Compound & System & Theory & Remark & Segregation energy from the film's middle (negative if favorable) [eV per Ge] \\
\hline
freestanding (001)-oriented antipolar Pbca Hf0.5Zr0.5O2 thin film with a thickness of 6 cation layers & indexed on a 10.0 × 5.2 × 5.1 Å cell, Hf and Zr in alternate planes, bare, doped with 1 Ge for Hf per 53 Å² cell, dopants in the second cation layer & r2SCAN+rVV10 & this method missed its lab check & -0.683 \\
isolated slab with 6 metal-atom layers built from bulk ferroelectric Pca21 ZrO2 in the (010) orientation & P along c, 2×1 supercell, clean faces, 1 Ge_Zr per 54 Å² cell, dopants in the subsurface cation layer & r2SCAN on r2SCAN+rVV10 geometries & the same calculation in r2SCAN+rVV10 missed its lab check & -0.323 \\